Calculated properties

[DFT (r2SCAN)] monoclinic hafnia (P2_1/c, no. 14), missing Hf atom adjacent to H at an interstitial site, charge -1, at a 3-fold site of O, C1 symmetry, local vibrational mode: the highest of 3, mainly a stretch of O-H (remark: the structure may be metastable in r2SCAN; the structure changed as it relaxed): harmonic wavenumber ν̃ = 3627 cm-1, harmonic vibrational frequency of the deuterated defect (H → D) = 2641 cm-1, harmonic vibrational frequency with ¹⁸O substituted for ¹⁶O at an O site 0.97 Å from the defect H atom = 3615 cm-1
[RPBE ΔSCF on r²SCAN+rVV10 geometries] (2×2)-O_fcc/Ir(111) at θ_O = 0.25, surface Ir atom (bonded to O and 9 Ir, and to Ga of the adsorbate; 1.2 Å below the adsorbate-free surface's top heavy atom; one of 3 alike) beside reacted GaMe3 (split into CH3Ga (on Ir) and 2 × CH3 (on Ir)), coverage 0.98 per nm² (remark: its lab check passed, but had no case like this; other products may be lower): Ir 4f7/2 core-level binding energy relative to EF (calibrated against one experimental peak) = 60.67 eV, XPS chemical shift of Ir 4f7/2 from the substrate component = -0.14 eV
[r²SCAN+rVV10] pristine (100) surface of TiN, reaction C4H12NSi* + H2 → C4H13NSi + H* at a full inhibitor layer of bis(dimethylamino)dimethylsilane (bound by SiMe2(NMe2)2 → SiC4H12N* + C2H6N*; 1.1 per nm²), 1.78 nm² cell (remark: its electronic state is in doubt; other bonds change too): dTS(Si–H) of the bond formed in the reaction = 1.56 angstrom, dTS(H–N) of the bond formed in the reaction = 1.03 angstrom, interatomic H–H distance at the TS for a bond that breaks = 1.80 angstrom, dTS(Si–N) of the bond cleaved in the reaction = 1.99 angstrom, dTS(N–Ti) of the bond cleaved in the reaction = 2.26 angstrom, lower bound on the imaginary frequency along the reaction coordinate at the transition state = 119 cm-1
[r²SCAN on HSE06 geometries] anatase titania (I4_1/amd, no. 141), Cu substituting for Ti, charge +2, spin 5/2, about Cs symmetry, nucleus: Cu with 6 O at 1.93 to 2.01 Å, part of the defect and with the most spin (remark: not checked against measurements; a lower, rearranged state exists): copper-63 quadrupolar coupling constant = -6.80 MHz
[r²SCAN+rVV10] H2S adsorbed on GaAs(100)-(2×2), ending in As dimers with one H each, coverage 0.78 per nm², intact: net atoms-in-molecules (Bader) charge on the adsorbate = -0.01 e, E_vac(after adsorption) − E_vac(before adsorption) = -0.09 eV
[HSE06 ΔSCF on r²SCAN+rVV10 geometries] amorphous Al2O3 with a surface OH density of 7.2 nm⁻², Al atom (bonded to 3 C, and to O of the surface) of intact adsorbed AlMe3, coverage 0.90 per nm² (remark: its lab check passed, but had no case like this; one small patch, and a learned potential made the glass; the surface is metastable, as it has a lower form; its calibration, in a metal, may not carry over; at best metastable, as a reacted form is lower; a bond of the surface opens): Al 2p3/2 core ionization energy (relative to the vacuum level of the surface with no adsorbate, calibrated using one experimental peak) = 76.92 eV
[transition-state theory on ωB97M-V//r²SCAN+rVV10] hydroxylated (-111) surface of monoclinic ZrO2, with 4.5 bridging OH groups per nm², reaction C4H9O2* + H* → C4H10O2 at a full inhibitor layer of butanal (bound by butanal + H* → C4H9O*; 3.0 per nm²), 1.33 nm² cell (remark: r2SCAN+rVV10 missed its lab check on layers' densities and losses; the reference surface relaxed to a lower form): Arrhenius Ea,fwd at 250 °C = 1.04 eV, base-10 logarithm of the forward rate constant in s⁻¹ at 250 °C = 2.3, lg(k_rev/s⁻¹), T = 250 °C = 10.7, Arrhenius activation energy for desorption of the gaseous product at 250 °C = 1.82 eV, 250 °C desorption rate constant of the gaseous product, as log10(k/s⁻¹) = 1.2
[DFT (r2SCAN)] orthorhombic NiSi (nickel monosilicide) (Pnma, no. 62), Cl diffusing interstitially, at rest Cl takes a site of Si and pushes that atom out, at the highest saddle for diffusion in three dimensions, Cl next to 3 Ni and 2 Si, host Si displaced off the lattice sites: partial charge on chlorine from Bader analysis = -0.69 e, chlorine atomic volume V from Bader partitioning = 14.7 Å^3
[r²SCAN-D4//ωB97X-D3(BJ)] dissociative electron attachment to gas-phase In(AsH3) giving In⁻ + AsH3 (remark: not checked against measurements; an atom's spin-orbit lowering may be too small): thermochemical threshold Eth(0 K) = -0.33 eV
[r²SCAN+rVV10 + transition-state theory with a kT/h prefactor] O vacancy in the near-interface region of amorphous HfO2 on a single WSe2 layer, 3.2 Å into the amorphous HfO2 from interface 1, total charge +1, reaction: H in the O vacancy → the vacancy + H on a nearby anion (remark: one path at one site in one model; an end point may not be fully relaxed; not checked against measurements): decadic logarithm of the forward rate constant in 1/s, corrected for zero-point energy, at 125 °C = -13.0, decadic logarithm of the forward rate constant in 1/s, corrected for zero-point energy, at 400 °C = -2.2
[ωB97M-V//ωB97X-D3(BJ)] gas-phase dissociation Ir(CO)(CNMe) → Ir(CNMe) + CO, CNMe: methyl isocyanide (remark: not checked against measurements): D_0 = 2.23 eV
[rev-vdW-DF2//r²SCAN+rVV10] Br adsorbed on clean Pt(111), coverage 15.0 nm⁻², 0.80 nm² cell (remark: a rebuilt layer, which a real surface needn't reach; r2SCAN+rVV10 missed its lab check on level shifts; r2SCAN+rVV10's magnetism here may be an artefact): surface work function = 6.29 eV, work-function difference, modified minus unmodified surface = 0.36 eV